First-principles data

Crystal	Symmetry	Case	Functional	F LVM energy (lowest of 3 modes, fixed host) [meV]	F LVM energy (middle of 3 modes, fixed host) [meV]	Highest of the three localised-mode energies of fluorine (frozen host) [meV]
C1 Mo2	Pbcn, no. 60	F_i, F at its preferred site, with 3 Mo and 1 C in its coordination shell	DFT-r2SCAN	12	17	78
C1 Ti1	Fm-3m, no. 225	V_Ti–F complex, F surrounded by 5 Ti and 2 C, with matrix C pushed off the regular sites	DFT-r2SCAN	37	37	45